Calculated properties

| Crystal | Method | Work per unit area to separate the interface into two free surfaces [J/m2] | Minimum distance across the interface d_min [Å] | CPD [eV] |
|---|---|---|---|---|
| CoPt(001) with a TmAu(100) overlayer | r2SCAN+rVV10 | 4.35 | 2.56 | -1.79 |